1. PtAl3 (space group C2/m): DFT-r2SCAN (remark: doubtful: it includes the strain energy of another functional's geometry) ΔH_f -0.52 eV per atom